Simulation summary

monoclinic zirconium oxide, pair made of Nb incorporated on the Zr sublattice and Y incorporated on the Zr sublattice, charge +1, spin 1/2, about C1 symmetry, nucleus: Zr with 7 O at 2.03 to 2.34 Å, 2.17 Å from the atom with the most spin; DD-PBE0 on HSE06 geometries; ⁹¹Zr nuclear quadrupole coupling constant (NQCC) 24.4 MHz; atomic spin population (Voronoi partitioning) -0.015 electrons
hafnium zirconate (HfZrO₄) in Pc, pair made of La incorporated on the Zr sublattice and Si incorporated on the Hf sublattice, polar orthorhombic phase, Hf and Zr in alternate (001) planes, charge 0, spin 1/2, about C1 symmetry, nucleus: Zr with 7 O at 2.03 to 2.41 Å, 2.05 Å from the atom with the most spin; DD-PBE0 on HSE06 geometries (remark: a lower, rearranged state exists; the sign means little, as η is near 1); ⁹¹Zr nuclear quadrupole coupling constant (NQCC) -30.3 MHz
wurtzite AlN in P63mc, Sc on Al's site next to Zr on Al's site, charge 0, spin 1/2, about C1 symmetry, nucleus: Zr with 4 N at 2.04 to 2.12 Å, part of the defect and with the most spin; HSE06 (remark: not checked against measurements); ⁹¹Zr nuclear quadrupole coupling constant (NQCC) 33.2 MHz; quadrupole asymmetry parameter 0.80
monoclinic hafnium dioxide, pair made of C incorporated on the O sublattice and Zr incorporated on the Hf sublattice, charge -1, spin 1/2, on the O site with 4 Hf at a mean 2.20 Å, about C1 symmetry, nucleus: Zr with 6 O at 2.06 to 2.30 Å and 1 C at 2.18 Å, part of the defect, 2.18 Å from the atom with the most spin; DD-PBE0 on HSE06 geometries (remark: this charge is never the stable one); ⁹¹Zr nuclear quadrupole coupling constant (NQCC) -24.6 MHz; atomic spin population (Voronoi partitioning) 0.029 electrons
zircon-type ZrSiO₄, pair made of N incorporated on the O sublattice and N incorporated on the O sublattice, charge -1, spin 1/2, about C1 symmetry, nucleus: Zr with 7 O at 2.13 to 2.30 Å and 1 N at 2.16 Å, 2.16 Å from the atom with the most spin; HSE06 (remark: this charge is never the stable one; the sign means little, as η is near 1); ⁹¹Zr nuclear quadrupole coupling constant (NQCC) -28.7 MHz; quadrupole asymmetry parameter 0.93
α-aluminium oxide in R3̄c, pair made of C incorporated on the Al sublattice and Zr incorporated on the Al sublattice, charge -1, spin 1/2, about C1 symmetry, nucleus: Zr with 7 O at 1.91 to 2.82 Å and 1 C at 2.24 Å, part of the defect, 2.24 Å from the atom with the most spin; r2SCAN on HSE06 geometries (remark: this charge is never the stable one); ⁹¹Zr nuclear quadrupole coupling constant (NQCC) -63.0 MHz; atomic spin population (Voronoi partitioning) 0.086 electrons